Q: What does r2SCAN meta-GGA give for Co3Rh4 (space group I4/mmm)?
A: The colour CIELAB (L*) is 86, the colour CIELAB (a*) is 1, the colour CIELAB (b*) is 2 and the colour CIELAB (C*) is 2.

Q: What does r2SCAN meta-GGA give for CaPd3Cu8 (space group P3m1)?
A: The colour CIELAB (L*) is 83, the colour CIELAB (a*) is 0.00, the colour CIELAB (b*) is 4 and the colour CIELAB (C*) is 4.

Task: estimate the r2SCAN meta-GGA result for Sc3Cu4Sn2Si2 (space group Immm).
Answer: colour CIELAB (L*) 76, colour CIELAB (a*) 1, colour CIELAB (b*) -2 and colour CIELAB (C*) 2

Task: estimate the r2SCAN meta-GGA result for Mg3ZrPd12 (space group P4/mmm).
Answer: colour CIELAB (L*) 82, colour CIELAB (a*) -3, colour CIELAB (b*) 0.00 and colour CIELAB (C*) 3

Q: What does r2SCAN+rVV10 give for Y4GeSbSe2 (space group P2/m)?
A: The colour CIELAB (L*) is 65, the colour CIELAB (a*) is 1, the colour CIELAB (b*) is 1 and the colour CIELAB (C*) is 1.

Task: estimate the r2SCAN meta-GGA result for Ta2MoMn (space group Pmma).
Answer: colour CIELAB (L*) 81, colour CIELAB (a*) -2, colour CIELAB (b*) 1 and colour CIELAB (C*) 2

Q: What does r2SCAN meta-GGA give for Sc4IrAu2 (space group R-3m)?
A: The colour CIELAB (L*) is 73, the colour CIELAB (a*) is 5, the colour CIELAB (b*) is 13 and the colour CIELAB (C*) is 14.

Q: What does r2SCAN meta-GGA give for Ca2Pd5Au4 (space group Fmmm)?
A: The colour CIELAB (L*) is 79, the colour CIELAB (a*) is -1, the colour CIELAB (b*) is 3 and the colour CIELAB (C*) is 3.

Q: What does r2SCAN meta-GGA give for Mg6Zn5Ga (space group Cmmm)?
A: The colour CIELAB (L*) is 91, the colour CIELAB (a*) is 9, the colour CIELAB (b*) is 3 and the colour CIELAB (C*) is 9.

Q: What does r2SCAN meta-GGA give for SrAl2Si2 (space group P63/mmc)?
A: The colour CIELAB (L*) is 72, the colour CIELAB (a*) is 0.00, the colour CIELAB (b*) is -6 and the colour CIELAB (C*) is 6.

Q: What does r2SCAN meta-GGA give for ZrPd7Ge2 (space group I4/mmm)?
A: The colour CIELAB (L*) is 82, the colour CIELAB (a*) is -3, the colour CIELAB (b*) is 2 and the colour CIELAB (C*) is 4.

Q: What does r2SCAN meta-GGA give for SrLaIr4 (space group F-43m)?
A: The colour CIELAB (L*) is 87, the colour CIELAB (a*) is -3, the colour CIELAB (b*) is 10 and the colour CIELAB (C*) is 10.

Task: estimate the r2SCAN meta-GGA result for WMo2Cr (space group P4mm).
Answer: colour CIELAB (L*) 82, colour CIELAB (a*) -1, colour CIELAB (b*) 0.00 and colour CIELAB (C*) 1

Task: estimate the r2SCAN meta-GGA result for La6Ru2Ga (space group C2/m).
Answer: colour CIELAB (L*) 81, colour CIELAB (a*) -2, colour CIELAB (b*) 1 and colour CIELAB (C*) 2

Q: What does r2SCAN meta-GGA give for La3O2N (space group Fddd)?
A: The colour CIELAB (L*) is 75, the colour CIELAB (a*) is 17, the colour CIELAB (b*) is 82 and the colour CIELAB (C*) is 84.

Task: estimate the r2SCAN meta-GGA result for TaNbGaB (space group P-3m1).
Answer: colour CIELAB (L*) 74, colour CIELAB (a*) 2, colour CIELAB (b*) 1 and colour CIELAB (C*) 2